Calculated properties

| compound | space group | theory | mean atomic volume [A^3/atom] |
|---|---|---|---|
| RbHgAs | P63/mmc | r2SCAN+rVV10 | 31.4 |
| trigonal Zr3Co8In | P3m1, #156 | r²SCAN | 13.9 |